Simulation summary

Mn2Ge (P63/mmc) by LDA → energy of the FM state above the lowest magnetic order (collinear or noncollinear) 34 meV per magnetic atom